Computed values

NiO [F-43m]; r2SCAN; near-Fermi-level density of states (DOS, window half-width ≈ 0.2 eV) 0.734 states/eV per atom; mean carrier speed at the Fermi energy 2.079 10⁵ m/s; spin polarization ratio near the Fermi energy -100 %; largest single-site spin moment (m_max) 1.604 μB [measured: NiO (Fm-3m): ordered moment = 2 μB (for Ni, bulk)]
WZrSe4 [P2/m]; r2SCAN+rVV10; near-Fermi-level density of states (DOS, window half-width ≈ 0.2 eV) 0.539 states/eV per atom
Sn2ZrHfTe8, 2D sheet; PBEsol; near-Fermi-level density of states (DOS, window half-width ≈ 0.2 eV) 0.337 states/eV per atom
SnCd3Pt3Sb [Pm], biaxially strained by +2% in the (100) plane, cell otherwise fixed; PBE (remark: doubtful); near-Fermi-level density of states (DOS, window half-width ≈ 0.2 eV) 0.301 states/eV per atom